Calculated properties

compound; symmetry; method; volume per atom [Å3/atom]
La₅As₄Bi; R3̄m; SevenNet-l3i5 (machine-learned potential); 31.0